DFT results

## rhombohedral YCrF6 in R-3, rhombohedral, at the lattice parameters of BiCrF6
r2SCAN50 results
highest spin moment of any atom: 2.611 μ_B

## MgAu2SnSSe3 in Cm
ωB97X results
computed energy gap: 4.91 eV